## surface-hydroxylated m-ZrO2(-111) (4.5 OH_br/nm²), Ru atom (bonded to 7 C) of intact adsorbed tricarbonyl(1,3-cyclohexadiene)ruthenium, adsorbed at a surface density of 0.75 × 10¹⁴ per cm²
r2SCAN on r2SCAN+rVV10 geometries results
initial-state Bader charge of Ru (no core hole): 0.72 e
Ru Bader charge (core-hole state, incl. hole charge): 0.34 e
adsorbate's uptake of Bader electrons in response to core ionisation (overstates the charge transfer): 0.08